Formula; Space group; Method; Theoretical band gap [eV]; lab value
TeO2; Ima2; HSE06 hybrid DFT; 3.71; TeO2 (amorphous): optical gap 3.44 eV